Simulation summary

FrRb2Ag3Sb2 in R-3m, neutral Fr-on-Rb antisite, 32-atom cell, from the pure elements by r2SCAN-L (remark: doubtful: it includes the strain energy of another functional's geometry) => formation energy 0.19 eV
rhombohedral In4GaAl2As7 in R3m, No. 160, neutral In vacancy defect (site 3 of 4), pure-element reservoirs, 42-atom supercell by r2SCAN => formation energy 3.43 eV
Zn4SSeTe2 in I-42m by PBEsol => E_f -0.53 eV atom⁻¹
H-phase Ti2AlC, Y on the Ti site, on 1 of 16 sublattice sites by LDA => DOS within ~0.4 eV of EF 0.482 states/eV per atom
trigonal ordered AlP0.25As0.75 in P3m1, No. 156, Si on the As site (site 2 of 3), on 1 of 12 sublattice sites by WC (remark: doubtful: the moment doesn't fit the electron count, so bands are partly filled on this k-mesh) => total spin magnetic moment of the cell 0.505 Bohr magnetons, largest atomic spin magnetic moment 0.071 Bohr magnetons
Ag2SiTe3 in Cc by r2SCAN => electron band mass 0.10 m_e
rhombohedral Sc4Rh2AuCu in R-3m, No. 166, Ni on the Cu site, on 1 of 4 sublattice sites by PBEsol => substitution energy E_sub -0.38 eV
rhombohedral W6Ag(10-11) surface in R-3, No. 148, 7.8 Å thick film by TM (remark: doubtful: it includes the strain energy of another functional's geometry) => surface formation energy 3.67 J m-2
PbHfO3 in Ima2 by r2SCAN => E_f -2.79 eV atom⁻¹
In2Al2P3As in R3m, S substituting for As (next to 3 Al and 1 In), 1 in 6 by PBEsol => theoretical maximum gap around the Fermi energy 0.549 eV, theoretical gap between the highest occupied and lowest unoccupied levels 0.000 eV
1T-NbS2, O on the S site, on 1 of 18 sublattice sites by r2SCAN+rVV10 => DOS within ~0.4 eV of EF 0.459 states/eV per atom
Ti6NO2 in P-31m, (11-20) surface, 10.2 Å film by r2SCAN => theoretical electronic band gap 0.00 eV